Simulation summary

We ran one-shot HSE06 on r²SCAN+rVV10 orbitals and geometries on an unsupported (010) nanosheet comprising 6 cationic layers of orthorhombic Pca21-ZrO2 (polar axis c, 2×1 cell, bare, doped with 1 Si for Zr per 54 Å² cell, dopants in the second cation layer) (remark: the same calculation in r2SCAN+rVV10 missed its lab check) and found that its energy of segregation from the middle of the slab (negative if exothermic) is -0.121 eV per Si.